First-principles data

Calculations on the (110) face of Al (4.3 Å slab) with rSCAN yield a WF of 4.3 eV. In the lab, it shows a work function of 4.28 eV (fcc, (110) face).

With GGA-PBE, we obtain for the (100) surface of tetragonal WSi2 (I4/mmm) (4.8 Å film) a WF of 5.0 eV. Experiment gives WSi2 (I4/mmm) a work function of 4.7 eV (300 K).